## BBaIr$_{2}$P in I4mm, no. 107, C$_\text{B}$ defect, 1 in 5
DFT-PBEsol results
density of states within about 0.4 eV of the Fermi level: 0.280 states/eV per atom

## K$_{2}$Li$_{2}$SSe in P4mm, no. 99, Vac$_\text{Li}^{×}$ defect, 24-atom cell, from the pure elements
DFT-HSE06 results
remark: doubtful: it includes the strain energy of another functional's geometry
formation energy: 3.47 eV

## VW2Cr3 in P4/mmm, (101) surface, 11.2 Å film
PBEsol+DMFT results
largest lasting moment of a d shell in the paramagnet: 0.977 μB
largest instantaneous moment of a d shell: 2.322 μB
mass enhancement of the quasiparticles: 1.351

## Rh4NiIn5 in P4/mmm, (110) surface, 8.8 Å film
DFT-HSE06 results
calculated band gap: 0.00 eV

## MgCu5 in C2/m, (100) surface, 11.6 Å film
SG4 results
remark: doubtful: it includes the strain energy of another functional's geometry
surface energy: 1.87 J/m2

## CoFeHf$_{8}$Zn$_{2}$ in I4/mmm, no. 139
DFT-HSE06 results
density of states within about 0.4 eV of the Fermi level: 0.538 states/eV per atom
spin polarisation near the Fermi level: -10.43 %
largest spin moment on one atom: 1.823 μB

## La$_{2}$PoTe in P4/mmm, no. 123
RPA@r2SCAN results
energy of mixing from LaPo and LaTe in the Fm-3m structure: 8.152 meV/atom

## Cu$_{2}$FrRbTe$_{2}$ in Cm, no. 8, (010) surface plane, 4.3 Å film
DFT-r2SCAN results
ionization energy: 4.14 eV

## AsSc$_{4}$Se$_{2}$Te$_{2}$ in C2/m, no. 12
PET-OMAD-S (machine-learned potential) results
bulk modulus: 56 GPa

## Mg9In2Sn in P4/mmm, neutral Mg vacancy (site 2 of 4), 24-atom cell
OFR2 results
density of states within about 0.4 eV of the Fermi level: 0.420 states/eV per atom

## Ag$_{5}$CuMg$_{2}$ in Pbam, no. 55, Vac$_\text{Mg}^{×}$ defect, 32-atom cell, from the pure elements
SCAN+rVV10 results
remark: doubtful: it includes the strain energy of another functional's geometry
formation energy: 1.63 eV

## HfSe$_{3}$Te$_{3}$Zr$_{2}$ in P3m1, no. 156, S$_\text{Te}$ defect (site 3 of 3), 1 in 12
rVV10 results
substitution energy: -1.30 eV